Computed values

Compound & Space group & Case & Theory & Result \\
\hline
NiBiTe (11-20) surface & P3m1 & 16.0 Å slab & DFT (PBEsol) & density of states within about 0.2 eV of the Fermi level 0.489 states/eV per atom \\
Ag2MoBr6 & R-3 & - & r²SCAN+rVV10 & density of states within about 0.2 eV of the Fermi level 0.547 states/eV per atom; spin polarisation near the Fermi level 96.74 %; largest spin moment on one atom 1.954 μB \\